First-principles data

r2SCAN+rVV10 gives a shorted metal-ferroelectric-metal structure of Pca2_1 HfO<sub>2</sub>(001) with Ti-terminated TiN(111) as top and bottom electrodes (8 cation planes thick, rock-salt TiN strained to fit the film, abrupt single-domain model, polarization counted from cubic fluorite, with 1/2 O added and 1/2 H added for each outermost cation at its top interface, polarized toward the top interface, planes counted from the interface that the polarization points away from) (remark: not checked against measurements) a mean cation Bader charge q<sub>Bader</sub> in cation plane 7 of 2.64 e and a mean cation Bader charge q<sub>Bader</sub> in cation plane 8 of 2.41 e.
r2SCAN-D4/SMD//B3LYP-D4 with 12 explicit outer waters gives the aqueous-phase deprotonation step [Cd(SO<sub>4</sub>)(H<sub>2</sub>O)<sub>5</sub>] → [Cd(SO<sub>4</sub>)(OH)(H<sub>2</sub>O)<sub>3</sub>]⁻ + H<sub>2</sub>O + H⁺ (ligand, in any protonation state: sulfate) (remark: the same calculation in ωB97M-V/SMD missed its lab check; the method's mean absolute error on like measurements is 2.6 log units) a pK_a at 25 °C of 9.9.